Calculations on perovskite KTaO3 ((110) film at -2% biaxial strain, space group Cmmm, pseudocubic axes a ≤ b) with PBEsol on r2SCAN+rVV10 geometries (remark: not checked against measurements) yield a mean Born effective charge of K along a of 1.15 e, a mean Born effective charge of K along b of 1.15 e, a mean Born effective charge of K along c of 1.16 e, a mean Born effective charge of Ta along a of 8.69 e, a mean Born effective charge of Ta along b of 8.69 e and a mean Born effective charge of Ta along c of 8.82 e.